DFT results

CuLa2GeN (P21/m, monoclinic) / r²SCAN / mean atoms-in-molecules (AIM) charge on La: 1.63 e / mean atoms-in-molecules (AIM) charge on Cu: -0.20 e / mean atoms-in-molecules (AIM) charge on Ge: -1.37 e / mean atoms-in-molecules (AIM) charge on N: -1.68 e
PdMg2Sr2 (C2/c, monoclinic) / r²SCAN / bulk elastic modulus: 29 GPa
AgCs5O2Se (P4/mmm, tetragonal) / r2SCAN+rVV10 shifted to the HSE06 gap / RI (long-wavelength limit): 1.86 / high-frequency dielectric constant ε_∞: 3.47 / n(589 nm): 1.95 / optical anisotropy Δn in the long-wavelength limit: 0.057 / refractive-index anisotropy at 589 nm: 0.080 / energy at which direct absorption first reaches 1 per micrometre: 2.99 eV
Ru3Ta2Ge (P4/mmm, tetragonal), 99Ru Mössbauer parameters / r²SCAN / average Mössbauer isomer shift (IS) referenced to ruthenium metal: -0.21 mm/s
Cu2Ca2Si (C2/c, monoclinic) / r²SCAN / ε″ (interband, 0.5 eV): 56 / ε″ (interband, 0.75 eV): 46 / ε″ (interband, 1 eV): 41 / ε″ (interband, 1.25 eV): 32 / ε″ (interband, 1.5 eV): 24 / ε″ (interband, 2 eV): 17
TlRu2Y3 (P4/mmm, tetragonal) / r²SCAN / heat of formation: -0.41 eV per atom
Al2Ag4Ba3 (C2/m, monoclinic) / r²SCAN / stiffness matrix element C46: -5.1 GPa
Zn7NiCa2 (P-4m2, tetragonal) / r²SCAN / free-carrier plasma energy without interband screening: 5.90 eV / minimum unscreened plasma energy over polarizations: 3.81 eV / lowest plasmon frequency: 11.77 eV / localised surface plasmon Q factor (−ε_1/ε_2) for 633 nm light: 1.2 / solar energy absorption of an opaque layer: 22 % / VLT (10 nm film): 31 %
C18H14N2O4Zn (C2/c, monoclinic) / r2SCAN+rVV10 / elastic shear modulus: 4.0 GPa / modulus of elasticity: 10.4 GPa / Poisson's ratio (μ): 0.28 / density: 1.59 g/cm3 / bulk modulus: 4.9 GPa / A_U: 3.7
C16H32N8O4PtS4 (P-1, triclinic) / r2SCAN+rVV10 shifted to the HSE06 gap / energy at which direct absorption first reaches 1 per micrometre: 3.59 eV / theoretical optical absorption onset relative to E_g: 0.00 eV / energy at which direct absorption first reaches 10 per micrometre: 4.79 eV / direct absorption coefficient at 589 nm: 0.00 per μm / theoretical maximum power conversion efficiency of a 0.5 μm thick solar cell from direct absorption: 0.3 %
C30H26Cu3N4O10 (P-1, triclinic) / r2SCAN+rVV10 / number of electrons in occupied 2p states per C atom: 2.7 / DOS-weighted average of E − E_VBM over occupied C 2p states: -5.84 eV / number of electrons in occupied 2p states per O atom: 4.7 / DOS-weighted average of E − E_VBM over occupied O 2p states: -5.10 eV
BaGd2Mn2O7 (P42/mnm) / r2SCAN+U / λ_dip (reflectance): 480 nm / minimum reflectance of the dip: 8 %